Simulation summary

Within HSE06 ΔSCF on r2SCAN+rVV10 geometries, an O atom (in a molecule with no bond to the surface; bonded to C and Si; one of 2 alike) of intact adsorbed (3-aminopropyl)triethoxysilane on hydroxylated α-cristobalite SiO2(101) (single silanols, 4.9 OH/nm²) (adsorbed at an areal density of 0.61/nm²) (remark: not checked against measurements) is found to have a core-level O 1s binding-energy shift (relative to O bonded to C and Si in gaseous APTES) of 0.16 eV.
Within r2SCAN ΔSCF on HSE06 geometries, an O atom (bonded to 1 Al at 1.81 Å and 2 Hf at 2.16 to 2.33 Å; bonded to the added Al; 1.9 Å into the monoclinic HfO2 from the interface) at an O vacancy with 2 Al in place of 2 Hf beside it (charge 0; 1.3 Å into the monoclinic HfO2 from the interface) in a stack of monoclinic HfO2(001) on amorphous SiO2 (remark: atoms' shifts narrowly missed their lab check; one small model of the interface) is found to have an O 1s binding energy shift with respect to the same atom without the defect of -0.07 eV.
Within PBEsol ΔSCF on r2SCAN+rVV10 geometries, an O atom (bonded to C and Al, and to Cu of the surface) of intact adsorbed AlMe2(OiPr) on clean (111) surface of copper (adsorbed at an areal density of 0.67/nm²) (remark: not checked against measurements) is found to have a core-level O 1s binding-energy shift (relative to O bonded to C and Al in gaseous AlMe2(OiPr), after adding the adsorbate-free surface's work function) of -1.03 eV.
An O atom (neighbours In at 2.11 Å (which has 5 O), In at 2.12 Å (6 O), In at 2.15 Å (4 O); 2.46 Å from the defect) at interstitial H (charge -1; as H on metal; nearest metals In at 1.9 Å, In at 2.0 Å, In at 2.6 Å, In at 3.2 Å and In at 3.5 Å) in amorphous oxide of In and Zn in the atomic ratio 1:1 was studied in HSE06 ΔSCF on r2SCAN geometries (remark: not checked against measurements; a learned potential made the glass; usually not the lowest form at this charge; without the cell's charged background, about 0.2 eV higher per unit of positive charge), where its O 1s core-level shift (CLS) from the mean O binding energy in the pristine film equals -0.42 eV.
An O atom (bonded to 2 Al at 1.70 to 1.71 Å with an angle of 143°; 2.8 Å from the defect's centre; 2.1 Å into the amorphous Al2O3 from the interface) at an O vacancy with added N (charge 0; spin moment 1 μB; 1.4 Å into the amorphous Al2O3 from the interface) in a stack of a-Al2O3 on a-InGaZnO4 was studied in HSE06 ΔSCF (remark: atoms' shifts narrowly missed their lab check; one small model of the interface; the mean of any spin-split line), where its O 1s binding energy shift with respect to the same atom without the defect equals -0.08 eV.
An O atom (bonded to H and C, and to Ru of the surface) of intact adsorbed tBuOH on clean (0001) surface of ruthenium (adsorbed at an areal density of 0.99/nm²) was studied in RPBE ΔSCF on r2SCAN+rVV10 geometries (remark: not checked against measurements), where its core-level O 1s binding-energy shift (relative to O bonded to H and C in gaseous tBuOH, after adding the adsorbate-free surface's work function) equals -0.65 eV.
An O atom (bonded to 3 In at 2.06 to 2.33 Å; 2.1 Å from the defect's centre; 2.5 Å into the amorphous InGaZn4O7 from the interface) at an O vacancy (charge +2; 1.4 Å into the amorphous InGaZn4O7 from the interface) in a stack of a-Al2O3 on a-InGaZn4O7 was studied in r2SCAN ΔSCF on HSE06 geometries (remark: atoms' shifts narrowly missed their lab check; one small model of the interface), where its O 1s binding energy shift with respect to the same atom without the defect equals 0.79 eV.
An O atom (of a hydroxyl; neighbours Zn at 1.94 Å (which has 5 O), In at 2.19 Å (4 O), Ga at 2.32 Å (5 O); H at 0.988 Å; 0.99 Å from the defect) at interstitial H (charge -1; as a hydroxyl; nearest metals Zn at 2.4 Å, Zn at 2.4 Å, Ga at 2.6 Å, In at 2.7 Å and Ga at 3.0 Å) in amorphous In-Ga-Zn-O (In:Ga:Zn = 1:3:6) was studied in LAK ΔSCF on r2SCAN geometries (remark: a learned potential made the glass; metals trap two of the electrons, and in HSE06 such forms are almost never as stable as charge +1; includes a lasting rearrangement of the glass; without the cell's charged background, about 0.2 eV higher per unit of positive charge), where its O 1s core-level shift (CLS) from the mean O binding energy in the pristine film equals 0.45 eV.
An O atom (bonded to 2 Hf at 2.03 to 2.17 Å and 1 Ti at 2.15 Å; bonded to the added Ti; 4.3 Å into the amorphous HfO2 from the electrode's outer plane) at Ti on Hf's site (2.1 Å into the amorphous HfO2 from the electrode's outer plane) in a stack of amorphous HfO2 film with TiN(001) top and bottom electrodes was studied in PBEsol ΔSCF on r2SCAN geometries (remark: atoms' shifts narrowly missed their lab check; one small model of the interface; the stack has a lower, rebuilt form), where its O 1s binding energy shift with respect to the same atom without the defect equals -0.48 eV, its O 1s binding-energy shift excluding final-state screening, vs. the same atom with no defect equals -0.33 eV and its O 1s chemical shift due to final-state effects, relative to the same atom in the defect-free system equals -0.15 eV.
An O atom (bonded to 2 Ga at 1.91 Å and 1 Sn at 2.02 Å; bonded to the added Sn; 4.0 Å into the amorphous InGaZnO4 from the interface) at Sn on Ga's site with added F (charge 0; 5.0 Å into the amorphous InGaZnO4 from the interface) in a stack of atomistic model 2 of the all-amorphous SiO2-on-InGaZnO4 stack was studied in r2SCAN ΔSCF on HSE06 geometries (remark: atoms' shifts narrowly missed their lab check; one small model of the interface), where its O 1s binding energy shift with respect to the same atom without the defect equals 0.13 eV.
An O atom (bonded to 2 Si at 1.64 to 1.68 Å with an angle of 140°; 5.8 Å from the defect's centre; 0.1 Å into the Si from the Si/SiO2 interface at the channel's upper face) at interstitial H (charge -1; 1.4 Å into the amorphous SiO2 from the Si/SiO2 interface at the channel's upper face) in a stack of HfO2/SiO2 bilayer on (001) silicon was studied in r2SCAN ΔSCF on HSE06 geometries (remark: atoms' shifts narrowly missed their lab check; one small model of the interface; includes this model's interface dipole), where its O 1s binding energy shift with respect to the average peak position within the amorphous SiO2 on top of the channel without the defect equals -1.36 eV.
An O atom (neighbours Zn at 1.91 Å (which has 4 O), Zn at 1.94 Å (4 O), Zn at 1.96 Å (4 O), Ga at 2.05 Å (4 O)) in amorphous oxide of Ga and Zn in the atomic ratio 1:2 (defect-free quenched configuration #7) was studied in LAK ΔSCF on r2SCAN geometries (remark: not checked against measurements; a learned potential made the glass), where its O 1s core-level shift (CLS) from the mean O binding energy in the pristine film equals 0.32 eV.
An O atom (neighbours Ga at 1.89 Å (which has 4 O), Ga at 1.97 Å (4 O), In at 2.23 Å (6 O), In at 2.43 Å (5 O); 3.97 Å from the defect) at an O vacancy (charge +2; the missing O was bonded to 2 In and 2 Ga; nearest metals Ga at 2.0 Å, Ga at 2.1 Å, In at 2.6 Å, In at 2.7 Å and In at 3.6 Å) in amorphous oxide of In and Ga in the atomic ratio 3:1 was studied in r2SCAN ΔSCF (remark: not checked against measurements; a learned potential made the glass; without the cell's charged background, about 0.2 eV higher per unit of positive charge), where its O 1s core-level shift (CLS) from the mean O binding energy in the pristine film equals 1.05 eV.
Within LAK ΔSCF on r2SCAN geometries, an O atom (neighbours In at 2.07 Å (which has 5 O), In at 2.13 Å (5 O), In at 2.13 Å (5 O), In at 2.22 Å (5 O)) in amorphous In-Zn oxide (In:Zn = 5:1) (defect-free, quenched sample 7) (remark: not checked against measurements; a learned potential made the glass) is found to have an O 1s core-level shift (CLS) from the mean O binding energy in the pristine film of 0.35 eV.
An O atom (bonded to C; O-C 1.14 Å) of intact adsorbed Mo(CO)6 on pristine hexagonal La2O3(0001) (adsorbed at an areal density of 0.83/nm²) was studied in r2SCAN ΔSCF on r2SCAN+rVV10 geometries (remark: its lab check passed, but had no case like this; the substrate's O line converged slowly; a bond of the surface opens; a little less sure, as it converged slowly), where its O 1s binding energy shift relative to the substrate peak equals 4.94 eV and its ΔBE_final(O 1s) vs. substrate peak equals 1.10 eV.
Within r2SCAN ΔSCF, an O atom (neighbours Ga at 1.88 Å (which has 4 O), In at 2.09 Å (6 O), In at 2.21 Å (4 O); 2.35 Å from the defect) at an O vacancy with one H 2.1 Å away (charge -1; as H on metal; the missing O was bonded to 1 In and 2 Ga; the metals nearest to the vacant site are Ga at 1.4 Å, In at 1.7 Å, Ga at 2.5 Å, Ga at 3.4 Å and Ga at 3.4 Å) in amorphous oxide of In and Ga in the atomic ratio 1:1 (remark: not checked against measurements; a learned potential made the glass; the structure isn't a minimum in HSE06; metals trap two of the electrons, and in HSE06 such forms are almost never as stable as charge +1; without the cell's charged background, about 0.2 eV higher per unit of positive charge) is found to have an O 1s core-level shift (CLS) from the mean O binding energy in the pristine film of -0.92 eV.
An O atom (bonded to 2 Si at 1.60 to 1.61 Å with an angle of 148°; 4.8 Å from the defect's centre; 2.5 Å into the amorphous SiO2 from the interface) at an O vacancy (charge 0; 5.4 Å into the amorphous SiO2 from the interface) in a stack of SiO2 on 4H-SiC(1-100) was studied in PBEsol ΔSCF on HSE06 geometries (remark: atoms' shifts narrowly missed their lab check; one small model of the interface), where its O 1s binding energy shift with respect to the same atom without the defect equals -0.07 eV, its O 1s binding-energy shift excluding final-state screening, vs. the same atom with no defect equals -0.04 eV and its O 1s chemical shift due to final-state effects, relative to the same atom in the defect-free system equals -0.03 eV.
Within r2SCAN ΔSCF, an O atom (of a hydroxyl; neighbours Ga at 1.93 Å (which has 4 O), In at 2.28 Å (7 O); H at 1.003 Å; 1.0 Å from the defect) at interstitial H (charge -1; as a hydroxyl; nearest metals Ga at 2.4 Å, In at 2.6 Å, Ga at 2.7 Å, Ga at 2.8 Å and Ga at 3.1 Å) in amorphous In-Ga oxide (In:Ga = 1:2) (remark: a learned potential made the glass; metals trap two of the electrons, and in HSE06 such forms are almost never as stable as charge +1; includes a lasting rearrangement of the glass; without the cell's charged background, about 0.2 eV higher per unit of positive charge) is found to have an O 1s core-level shift (CLS) from the mean O binding energy in the pristine film of 0.81 eV.
Within r2SCAN ΔSCF on r2SCAN+rVV10 geometries, an O atom (in C4H10O3P; bonded to H and P) of reacted BuPO3H2 (split into C4H10O3P (on Ti) and H (on Ti)) on bare (100) face of TiN (adsorbed at an areal density of 0.56/nm²) (remark: not checked against measurements; other products may be lower; the hole is probably overscreened in this small cell) is found to have a core-level O 1s binding-energy shift (relative to O bonded to H and P in gaseous BuPO3H2, after adding the adsorbate-free surface's work function) of -4.26 eV and a final-state (screening) part of the O 1s shift (relative to O bonded to H and P in gaseous BuPO3H2, after adding the adsorbate-free surface's work function) of -2.53 eV.
An O atom (bonded to 2 Ga at 1.81 to 1.86 Å and 1 Zn at 1.96 Å; 4.5 Å from the defect's centre; 2.3 Å into the amorphous In3GaZn2O8 from the interface) at an O vacancy with added NH (charge 0; 1.1 Å into the amorphous In3GaZn2O8 from the interface) in a stack of amorphous Al2O3 on amorphous In3GaZn2O8 was studied in r2SCAN ΔSCF on HSE06 geometries (remark: atoms' shifts narrowly missed their lab check; one small model of the interface), where its O 1s binding energy shift relative to the average inside the defect-free amorphous In3GaZn2O8 equals 0.37 eV.
Within HSE06 ΔSCF on r2SCAN+rVV10 geometries, an O atom (bonded to H and O) of intact adsorbed H2O2 on pristine Si0.5Ge0.5(100) with buckled dimers in a p(2×2) arrangement (adsorbed at an areal density of 0.82/nm²) (remark: not checked against measurements; one random arrangement of the alloy; at best metastable, as a reacted form is lower; less sure, as electrons probably drifted into a level that the hole pulls down) is found to have an O 1s XPS chemical shift vs. O bonded to both H and O in the free H2O2 molecule of -3.16 eV.
Within HSE06 ΔSCF on r2SCAN geometries, a random atom in amorphous oxide of In and Zn in the atomic ratio 1:3 (undefected) (remark: not checked against measurements; a learned potential made the glass) is found to have an O 1s core-level shift (CLS) from the mean O 1s binding energy of the defect-free film, averaged over the 22 sites with 1 In and 3 Zn nearest neighbours of 0.11 eV, an O 1s ⟨ΔEb⟩ over the 9 sites with bonds to 4 Zn (zero at the mean O binding energy of the film without defects) of 0.15 eV, a mean Zn 2p core-level binding-energy shift over 14 sites (relative to the Zn mean in the defect-free film) of -0.02 eV, a minimum ΔEB(Zn 2p) over 14 sites, referenced to the mean for Zn in the defect-free film of -0.42 eV, a highest Zn 2p core-level shift among 14 sites, relative to the mean Zn 2p binding energy of the defect-free film of 0.64 eV and a Zn 2p ΔBE spread (1σ over 14 sites) of 0.27 eV.
Within HSE06 ΔSCF, an O atom (bonded to 4 Hf at 2.09 to 2.26 Å; 2.5 Å from the defect's centre; 3.9 Å into the amorphous HfO2 from the interface) at an O vacancy (charge 0; 5.3 Å into the amorphous HfO2 from the interface) in a stack of HfO2 on Si(001) (remark: atoms' shifts narrowly missed their lab check; one small model of the interface) is found to have an O 1s binding energy shift with respect to the same atom without the defect of 0.03 eV.
Within HSE06 ΔSCF on r2SCAN geometries, an O atom (neighbours Ga at 1.80 Å (which has 4 O), In at 2.08 Å (5 O), In at 2.12 Å (6 O); 4.0 Å from the defect) at an O vacancy holding two H (charge 0; as two H on metals; the missing O was bonded to 1 In and 2 Ga; nearest metals In at 1.9 Å, Ga at 2.0 Å, Ga at 2.5 Å, Ga at 3.2 Å and Ga at 3.6 Å) in amorphous In-Ga-Zn-O (In:Ga:Zn = 2:3:1) (remark: not checked against measurements; a learned potential made the glass; includes a lasting rearrangement of the glass) is found to have an O 1s core-level shift (CLS) from the mean O binding energy in the pristine film of -0.02 eV.
An O atom (neighbours Zn at 1.88 Å (which has 4 O), Zn at 1.95 Å (4 O), In at 2.14 Å (4 O); 2.34 Å from the defect) at an O vacancy with one H 2.6 Å away (charge -1; as H on metal; the missing O was bonded to 2 In and 2 Zn; the metals nearest to the vacant site are In at 1.6 Å, In at 1.9 Å, Zn at 2.6 Å, Zn at 2.7 Å and Zn at 2.9 Å) in amorphous In-Ga-Zn-O (In:Ga:Zn = 5:1:6) was studied in r2SCAN ΔSCF (remark: not checked against measurements; a learned potential made the glass; it may ionize in a larger cell; metals trap two of the electrons, and in HSE06 such forms are almost never as stable as charge +1; without the cell's charged background, about 0.2 eV higher per unit of positive charge), where its O 1s core-level shift (CLS) from the mean O binding energy in the pristine film equals -0.72 eV.
An O atom (bonded to 3 Zr at 2.02 to 2.15 Å; 2.8 Å from the defect's centre; 4.3 Å into the amorphous ZrO2 from the interface) at an O vacancy (charge +2; 5.6 Å into the amorphous ZrO2 from the interface) in a stack of a-ZrO2 on a-Al2O3 was studied in PBEsol ΔSCF on HSE06 geometries (remark: atoms' shifts narrowly missed their lab check; one small model of the interface; includes a wider rearrangement of the stack), where its O 1s binding energy shift with respect to the same atom without the defect equals 0.37 eV, its O 1s binding-energy shift excluding final-state screening, vs. the same atom with no defect equals 0.39 eV and its O 1s chemical shift due to final-state effects, relative to the same atom in the defect-free system equals -0.02 eV.
Within HSE06 ΔSCF on r2SCAN geometries, an O atom (of a hydroxyl; neighbours Zn at 1.96 Å (which has 5 O), Zn at 2.08 Å (4 O); H at 0.970 Å; 0.97 Å from the defect) at interstitial H (charge -1; as a hydroxyl; nearest metals Ga at 2.5 Å, Zn at 2.6 Å, Zn at 2.8 Å, Zn at 2.8 Å and Ga at 3.1 Å) in amorphous oxide of Ga and Zn in the atomic ratio 1:1 (remark: a learned potential made the glass; metals trap two of the electrons; includes a lasting rearrangement of the glass; without the cell's charged background, about 0.2 eV higher per unit of positive charge) is found to have an O 1s core-level shift (CLS) from the mean O binding energy in the pristine film of 0.00 eV.
Within r2SCAN ΔSCF on HSE06 geometries, an O atom (bonded to 1 H at 1.00 Å and 3 Hf at 2.17 to 2.31 Å; bonded to the added H; 3.3 Å into the amorphous HfO2 from the interface) at an O vacancy with added 2 H (charge +4; 1.0 Å into the amorphous HfO2 from the interface) in a stack of amorphous HfO2 on amorphous InGa3Zn2O8 (remark: atoms' shifts narrowly missed their lab check; one small model of the interface; includes a wider rearrangement of the stack; the passivant doesn't stay bonded at the defect) is found to have an O 1s binding energy shift relative to the average inside the defect-free amorphous HfO2 of 1.98 eV.
Within PBEsol ΔSCF on r2SCAN geometries, the complex formed by an oxygen monovacancy and a strontium atom occupying a zirconium lattice site in monoclinic zirconium dioxide (No. 14) (charge 0, on the O site with 3 Zr at 2.05 to 2.16 Å, atom: O with 2 Zr at 1.96 to 2.07 Å and 1 Sr at 2.28 Å, 2.3 Å from the defect) (remark: such values missed their lab check) is found to have an O 1s core-level shift relative to the same site in the perfect crystal of -0.56 eV and an O 1s core-level shift with respect to the site-averaged pristine bulk value of -0.78 eV.
Within r2SCAN ΔSCF, an O atom (neighbours In at 2.02 Å (which has 4 O), In at 2.07 Å (5 O), In at 2.19 Å (5 O); 2.58 Å from the defect) at an O vacancy (charge +2; the missing O was bonded to 4 In; nearest metals In at 2.3 Å, In at 2.5 Å, In at 2.6 Å, In at 2.9 Å and In at 3.2 Å) in amorphous In-Ga-Zn-O (In:Ga:Zn = 3:2:1) (remark: not checked against measurements; a learned potential made the glass; without the cell's charged background, about 0.2 eV higher per unit of positive charge) is found to have an O 1s core-level shift (CLS) from the mean O binding energy in the pristine film of 0.38 eV.
Within r2SCAN ΔSCF, an O atom (neighbours Zn at 1.96 Å (which has 4 O), In at 2.09 Å (4 O), In at 2.15 Å (5 O), Zn at 2.26 Å (4 O); 3.34 Å from the defect) at an O vacancy holding two H (charge 0; as two H on metals; the missing O was bonded to 1 In, 1 Ga and 1 Zn; nearest metals Ga at 1.7 Å, Zn at 2.0 Å, In at 2.6 Å, Zn at 3.0 Å and In at 3.6 Å) in InGaZnO4 (amorphous, low density, 5.24 g/cm³) (remark: not checked against measurements; a learned potential made the glass; includes a lasting rearrangement of the glass) is found to have an O 1s core-level shift (CLS) from the mean O binding energy in the pristine film of 0.32 eV.
Within LAK ΔSCF on r2SCAN geometries, an O atom (neighbours In at 2.14 Å (which has 6 O), In at 2.20 Å (6 O), In at 2.20 Å (5 O), In at 2.24 Å (6 O)) in amorphous In-Ga-Zn-O (In:Ga:Zn = 3:1:1) (defect-free quenched configuration #6) (remark: not checked against measurements; a learned potential made the glass) is found to have an O 1s core-level shift (CLS) from the mean O binding energy in the pristine film of 0.30 eV.